Computed values

Crystal & System & Method & Remark & Result \\
\hline
SiO2 on Si(001) (model 3) & Si atom (bonded to 2 O at 1.67 Å, 1 B at 1.95 Å and 1 Si at 2.39 Å; bonded to the added B; 0.4 Å into the amorphous SiO2 from the interface) at a Si dangling bond (backed by three Si, a centre of the Pb family) with B in place of the Si (charge -1; spin moment 1 μB; 1.1 Å into the Si from the interface) in a stack & r²SCAN ΔSCF on HSE06 geometries & atoms' shifts narrowly missed their lab check; one small model of the interface; the mean of any spin-split line; the frozen core made Si's shifts 12% too large in test molecules; includes this model's interface dipole & core-level Si 2p binding-energy shift (relative to the mean line inside the Si without the defect) 1.08 eV \\
nitrided SiO$_{2}$/4H-SiC (polar faces) & Si atom (bonded to 2 O at 1.64 Å, 1 C at 1.86 Å and 1 Si at 2.53 Å; 1.5 Å from the defect's centre; 1.0 Å into the amorphous SiO2 from the interface at the C face (000-1) of 4H-SiC) at an O vacancy (charge 0; 1.5 Å into the amorphous SiO2 from the interface at the C face (000-1) of 4H-SiC) in a stack & PBEsol ΔSCF on HSE06 geometries & atoms' shifts narrowly missed their lab check; one small model of the interface; the frozen core made Si's shifts 12% too large in test molecules & core-level Si 2p binding-energy shift (relative to the same atom without the defect) -0.71 eV; initial-state part of the Si 2p shift (relative to the same atom without the defect) -0.17 eV; final-state (screening) part of the Si 2p shift (relative to the same atom without the defect) -0.54 eV \\
SiO$_{2}$ on Si$_{0.75}$Ge$_{0.25}$(001) biaxially strained to the Si lattice constant & Si atom (bonded to 4 O at 1.60 to 1.65 Å; 4.8 Å from the defect's centre; 3.0 Å into the amorphous SiO2 from the interface) at interstitial H (charge +1; 4.8 Å into the amorphous SiO2 from the interface) in a stack & HSE06 ΔSCF & atoms' shifts narrowly missed their lab check; one small model of the interface; the alloy is an ordered stand-in; the frozen core made Si's shifts 12% too large in test molecules; includes this model's interface dipole & core-level Si 2p binding-energy shift (relative to the mean line inside the Si0.75Ge0.25 without the defect) 4.56 eV \\
HfO$_{2}$/SiO$_{2}$ gate stack on Si$_{0.75}$Ge$_{0.25}$(001) biaxially strained to Si & Si atom (bonded to 1 H at 1.48 Å, 2 Si at 2.34 to 2.36 Å and 1 Ge at 2.39 Å; bonded to the added H; 1.5 Å into the Si0.75Ge0.25 from the Si0.75Ge0.25/SiO2 interface at the channel's upper face) at a Si vacancy with added 3 H (charge 0; spin moment 1 μB; 2.9 Å into the Si0.75Ge0.25 from the Si0.75Ge0.25/SiO2 interface at the channel's upper face) in a stack & r²SCAN ΔSCF on HSE06 geometries & atoms' shifts narrowly missed their lab check; one small model of the interface; the alloy is an ordered stand-in; the mean of any spin-split line; the frozen core made Si's shifts 12% too large in test molecules & core-level Si 2p binding-energy shift (relative to the same atom without the defect) -0.06 eV \\
amorphous Hf$_{0.5}$Zr$_{0.5}$O$_{2}$ film on amorphous SiO$_{2}$ & Si atom (bonded to 3 O at 1.60 to 1.65 Å and 1 Si at 2.58 Å; 1.4 Å from the defect's centre; 3.4 Å into the amorphous SiO2 from the interface) at an O vacancy (charge 0; 3.1 Å into the amorphous SiO2 from the interface) in a stack & HSE06 ΔSCF & atoms' shifts narrowly missed their lab check; one small model of the interface; the frozen core made Si's shifts 12% too large in test molecules & core-level Si 2p binding-energy shift (relative to the same atom without the defect) -0.58 eV \\
Si4O5N2 on Si(001) & Si atom (bonded to 2 O at 1.60 to 1.75 Å and 2 N at 1.67 Å; 1.6 Å from the defect's centre; 1.0 Å into the amorphous Si4O5N2 from the interface) at an N vacancy (charge +1; 0.4 Å into the amorphous Si4O5N2 from the interface) in a stack & r²SCAN ΔSCF on HSE06 geometries & atoms' shifts narrowly missed their lab check; one small model of the interface; atoms move off their sites; the frozen core made Si's shifts 12% too large in test molecules; includes this model's interface dipole & core-level Si 2p binding-energy shift (relative to the mean line inside the Si without the defect) 3.84 eV \\
monoclinic HfO2(001) on amorphous SiO2 & Si atom (bonded to 3 O at 1.62 to 1.65 Å and 1 Si at 2.32 Å; 1.3 Å from the defect's centre; 5.2 Å into the amorphous SiO2 from the interface) at an O vacancy (charge 0; 6.2 Å into the amorphous SiO2 from the interface) in a stack & r²SCAN ΔSCF on HSE06 geometries & atoms' shifts narrowly missed their lab check; one small model of the interface; the frozen core made Si's shifts 12% too large in test molecules & core-level Si 2p binding-energy shift (relative to the mean line inside the amorphous SiO2 without the defect) -0.91 eV \\
(1$\bar{1}$00) GaN capped with SiO$_{2}$ & Si atom (bonded to 3 O at 1.62 to 1.65 Å and 1 Si at 2.41 Å; 1.3 Å from the defect's centre; 3.6 Å into the amorphous SiO2 from the interface) at an O vacancy (charge 0; 4.3 Å into the amorphous SiO2 from the interface) in a stack & HSE06 ΔSCF & atoms' shifts narrowly missed their lab check; one small model of the interface; the frozen core made Si's shifts 12% too large in test molecules & core-level Si 2p binding-energy shift (relative to the same atom without the defect) -0.72 eV \\